Computed values

the reaction Rh(CH2CHCH2)(CO)2* → Rh(CH2CHCH2)(CO)* + CO* on Rh(111) precovered with 7.9 O per nm², 1.01 nm² cell by harmonic transition-state theory on RPBE//rev-vdW-DF2 (remark: the saddle has no imaginary mode on a rigid slab; the layer rearranges into a higher form than its reference, and a lower one may exist; the search may have missed a lower arrangement of the layer; may be too fast, as any rise to the separated fragments isn't counted) => log10(sr) at 300 °C, with sr the reactive sticking coefficient without blocking by the layer -9.9